Computed values

amorphous phase of In-Ga-Zn-O with 1:3:2 cation stoichiometry, Ga atom (bonded to 4 O; 3.92 Å from the defect) at interstitial H (charge -1; as H on metal; nearest metals Zn at 1.9 Å, In at 1.9 Å, Ga at 2.6 Å, In at 2.8 Å and Zn at 2.8 Å); DFT (r2SCAN) (remark: such values missed their lab check; a learned potential made the glass; usually not the lowest form at this charge; includes a lasting rearrangement of the glass); NQCC C_Q for Ga-71 -19.9 MHz; EFG asymmetry parameter η 0.73
bare Cu(111) surface, HfI4 adsorbed on a full inhibitor layer of 3-hexyne (bound by hexyne → C6H9* + ½ H2; 2.7 per nm²), 1.48 nm² supercell; transition-state theory on rev-vdW-DF2//r²SCAN+rVV10 (remark: not checked against measurements; the inhibitors move aside, over an unknown barrier; with estimated vibrations); Arrhenius parameter E$_a$ of molecular desorption at 250 °C 0.98 eV; base-10 logarithm of the rate constant for desorption of the intact molecule in s⁻¹ at 150 °C 6.5; base-10 logarithm of the rate constant for desorption of the intact molecule in s⁻¹ at 250 °C 8.7; base-10 logarithm of the rate constant for desorption of the intact molecule in s⁻¹ at 350 °C 10.2
sinoite (Si$_2$ON$_2$), Cl$_{N}$ defect; DFT (r2SCAN); nearest-neighbor Cl-Si distance (charge state -2) 2.55 Å; off-center displacement of Cl (charge state -2) 2.26 Å
pristine Mo(110), C atom (bonded to H, 2 C and Ru, and to Mo of the surface; one of 2 alike) of intact adsorbed RuCp2, coverage 0.89 × 10¹⁴ cm⁻²; r²SCAN on r²SCAN+rVV10 geometries (remark: partly dissociated, with a bond stretched by over 18%); net Bader charge of the carbon atom in the ground state -0.23 e; Bader atomic charge q(C) in the core-hole final state, hole charge counted -1.20 e; extra electrons in the adsorbate's Bader volumes with the core hole relative to the ground state (overestimate of charge transfer) 0.81
bare Ru(0001) surface, reaction EtI → I* + C2H5* (EtI = iodoethane), in-plane cell area 1.01 nm², pressure of the gas 10 Pa; transition-state theory on optB88-vdW//r²SCAN+rVV10 (remark: r2SCAN+rVV10 missed its lab check on sticking probabilities; its electronic state is in doubt; with estimated vibrations); log10(net TOF / s⁻¹) at 150 °C, without competing reactions 4.3; log10(net TOF / s⁻¹) at 250 °C, without competing reactions 4.3; log10(net TOF / s⁻¹) at 350 °C, without competing reactions 4.2; log10(net TOF / s⁻¹) at 450 °C, without competing reactions 4.2
Ge(100)-(2×1), with one H on each dimer atom, etch step (*Ge)2(*GeH)GeH + HF(g) → (*Ge)(*GeH)GeHF + *GeH (HF breaking the Ge-Ge back bond), 1.28 nm² cell; rev-vdW-DF2//r²SCAN+rVV10 (remark: not checked against measurements); E$_{ads}$ of the reactant (negative if bound) -0.21 eV; reaction energy ΔE$_r$ (product relative to isolated reactants) 0.40 eV
N segregated to the coincidence interface between Rh(111) and TiN(001), interfacial solute density of one atom per 1.00 nm², 16:11 surface cells in coincidence at 4.3°, TiN side strained by 2.4% and -0.8%; DFT (r2SCAN) (remark: not checked against measurements; an idealized interface, with no sites tried inside the TiN); segregation energy at the most stable site, relative to an interstitial site in bulk Rh (negative = favorable segregation) -0.94 eV
Pd2Si [P-62m], Si vacancy, site of multiplicity 1 and symmetry -62m; PBEsol + dilute-defect thermodynamics (remark: the same calculation in r2SCAN missed its lab check on diffusion in compounds; the crystal distorts easily, so it may depend on the cell); apparent activation energy of defect formation at 300 °C in the perfectly stoichiometric compound 1.92 eV; apparent defect formation energy at 300 °C, 0.2 at.% excess Pd 0.74 eV; apparent defect formation energy at 300 °C, 0.2 at.% excess Si 2.72 eV
wurtzite AlN containing 25 at.% scandium relative to total cations, (0001)-oriented film at +1% biaxial strain, single Al$_{36}$Sc$_{12}$N$_{48}$ special quasirandom structure; DFT (PBEsol) (remark: not checked against measurements); static dielectric constant in the c-plane, strain-clamped 9.72; static k value along c at fixed strain 13.58
wurtzite Al$_{0.75}$Sc$_{0.25}$N containing 12.5 at.% yttrium relative to total cations, cell and ions relaxed to zero stress, single Al$_{30}$Sc$_{12}$Y$_6$N$_{48}$ SQS cell; DFT (LDA) (remark: the same calculation in r2SCAN+rVV10 missed its lab check); optical dielectric constant normal to the c-axis 5.55; ε$_{zz}$^∞ (z ∥ c) 5.83
a-Si$_3$N$_4$ with 4.3 NH$_2$/nm² and 4.3 NH/nm², reaction NH2* + triazole → C2H2N3* + NH3 (triazole = 1,2,4-triazole), in-plane cell area 1.16 nm², pressure of the gas 10 Pa; transition-state theory on ωB97M-V//r²SCAN+rVV10 (remark: r2SCAN+rVV10 missed its lab check on sticking probabilities; a lower path may exist; its edge-sharing tetrahedra may be unusually reactive; one patch of a glass that a learned potential made; the slab has a lower form); activation energy of the reaction from the adsorbed state, from the local Arrhenius slope at 250 °C 1.43 eV; log10(k/s⁻¹) from the adsorbed state at 250 °C -1.4; log10 of the rate constant of the reverse reaction in s⁻¹ at 250 °C 0.1; decadic logarithm of the reaction probability per incident molecule at 250 °C -8.8
freestanding polar orthorhombic (Pmn2_1) HfO$_2$ (011) slab with 5 cation layers, indices referred to a 3.4 × 5.1 × 3.8 Å cell, 1 F⁻ adsorbed on the positive surface and as many F substituting for O on the negative surface per 43 Å² cell; r²SCAN+rVV10 (remark: not checked against measurements; it may have no barrier to the lower form; only metastable); mean bond length of F bound to 1 cation (at the polarization's positive face) 1.90 Å; mean Bader charge of F bound to 1 cation (at the polarization's positive face) -0.68 e; avg. O bond length (O CN = 3, positive polar face) 2.15 Å; average Bader charge on O atoms bonded to 3 cations at the positively polarized surface -1.32 e; avg. O bond length (O CN = 4, positive polar face) 2.18 Å; average Bader charge on O atoms bonded to 4 cations at the positively polarized surface -1.33 e
sapphire (Al$_2$O$_3$), (Va$_{O}$ + N$_{O}$) complex, charge 0, spin 1/2, about C1 symmetry, nucleus: Al with 5 O at 1.85 to 1.94 Å, with the most spin; r²SCAN on HSE06 geometries (remark: the isotropic part lacks core polarization); isotropic component of the aluminum-27 hyperfine interaction 217 MHz; b(²⁷Al) = (A$_∥$ − A$_{iso}$)/2 16.3 MHz
low-density amorphous structure of InGaZnO$_4$ at 5.53 grams per cubic centimetre, O atom (bonded to 3 In and 1 Zn; 3.79 Å from the defect) at an O vacancy holding two H (charge +2; as one H on metal and a hydroxyl; the missing O was bonded to 1 In, 1 Ga and 1 Zn; nearest metals Zn at 1.9 Å, In at 2.1 Å, Ga at 2.7 Å, Zn at 3.4 Å and Zn at 3.4 Å); DFT (r2SCAN) (remark: not checked against measurements; a learned potential made the glass; without the cell's charged background, about 0.2 eV higher per unit of positive charge; with the core hole its sign may differ); O 1s BE shift (initial state only) vs. mean O BE of the defect-free film 0.56 eV; O 1s binding energy shift in the initial-state approximation, relative to the same atom without the defect 0.10 eV
amorphous indium-gallium oxide (3:1 In:Ga), O atom (bonded to 2 In and 1 Ga; 2.88 Å from the defect) at interstitial H (charge -1; as a hydroxyl; nearest metals In at 2.6 Å, In at 2.6 Å, In at 3.2 Å, Ga at 3.2 Å and In at 3.3 Å); DFT (r2SCAN) (remark: such values missed their lab check; a learned potential made the glass; it may ionize in a larger cell; metals trap two of the electrons, and in HSE06 such forms are almost never as stable as charge +1); ¹⁷O quadrupole coupling C_Q (eQV_zz/h) 4.56 MHz; EFG asymmetry parameter η 0.59
GaN [F$\bar{4}$3m], 1/2[110](001) slip, slip between atomic layers separated by 1.12 Å; HSE06 on r²SCAN geometries (remark: not checked against measurements); γ$_{usf}$, relaxed parallel as well as perpendicular to the slip plane 5018 mJ/m²
amorphous RuO$_2$ film on Ru(0001) bearing 3.8 OH/nm² (model of the native oxide on Ru), reaction O-[C3H9Si]* + Hf(NMe2)4 → O-Hf(NMe2)3* + [C3H9Si]NMe2 (Hf(NMe2)4 = tetrakis(dimethylamido)hafnium) at a full inhibitor layer of (dimethylamino)trimethylsilane (bound by SiMe3(NMe2) + H* → SiC3H9* + C2H7N; 2.5 per nm²), less one molecule per cell,, in-plane cell area 1.57 nm², pressure of the gas 10 Pa; transition-state theory on rev-vdW-DF2//r²SCAN+rVV10 (remark: not checked against measurements; from a constrained structure, not a true saddle; its electronic state is in doubt; one patch of a glass that a learned potential made; other bonds change too; the top may be a constrained point on the way into the layer; with estimated vibrations); log10(net TOF / s⁻¹) at 150 °C, without competing reactions -25.8; log10(net TOF / s⁻¹) at 250 °C, without competing reactions -21.9; log10(net TOF / s⁻¹) at 350 °C, without competing reactions -19.2
gas-phase ion-pair formation e⁻ + Ag(Me-amd) → Ag⁺ + Me-amd⁻ + e⁻, Me-amd: N,N'-dimethylacetamidinato; B2GP-PLYP-D3(BJ)//ωB97X-D3(BJ) (remark: not checked against measurements); thermodynamic threshold energy at 0 K 7.81 eV
polar Pca2₁ phase of HfO$_2$ with 6.25 cat.% Lu and compensating vacancies on 1.56% of O sites, 0 GPa, Hf$_{30}$Lu$_2$O$_{63}$ quasirandom supercell, single configuration, single domain, 1-axis on the long axis, 3-axis on the polarization vector as defined from cubic fluorite; DFT (r2SCAN) (remark: not checked against measurements); stiffness matrix element C11 372 GPa; stiffness matrix element C22 400 GPa; stiffness matrix element C33 400 GPa; stiffness matrix element C23 131 GPa; stiffness matrix element C13 111 GPa; stiffness matrix element C12 145 GPa
dissociation of adsorbed BHCl$_2$ into adsorbed BHCl and Cl on Co(0001); harmonic transition-state theory on rev-vdW-DF2 (remark: this method missed its lab check on barriers); 200 °C forward rate constant, log10(k/s⁻¹) 11.7; 300 °C forward rate constant, log10(k/s⁻¹) 11.9; 400 °C forward rate constant, log10(k/s⁻¹) 12.1; 300 °C reverse rate constant per site at unit coverages, log10(k/s⁻¹) 6.3; log10 of the fraction of gas-phase collisions with the surface that lead to reaction at 300 °C 0.0
the gas-phase dissociative ionization e⁻ + AlH(NH2) → Al(NH2) + H⁺ + 2 e⁻; CCSD(T)//ωB97X-D3(BJ) (remark: not checked against measurements); thermodynamic threshold energy at 0 K 15.34 eV
the gas-phase dissociation AgCp⁻ → Ag⁻ + Cp; ωB97M-V//ωB97X-D3(BJ) (remark: not checked against measurements); reaction energy for dissociation at 0 K 1.70 eV
2H-WS$_2$, Na$_{i}$ defect; DD-RSH-CAM + a hydrogenic model with r²SCAN's band mass (remark: a lower state may be missing; this method missed its lab check); donor level (+1/0) above E$_v$ 1.54 eV; donor level (+1/0) below E$_c$ 0.08 eV
gas-phase dissociative electron attachment e⁻ + GeMe3(NHMe) → GeMe2(NHMe)⁻ + CH3; PBE0-D3(BJ)//ωB97X-D3(BJ) (remark: not checked against measurements); thermodynamic threshold energy at 0 K 2.07 eV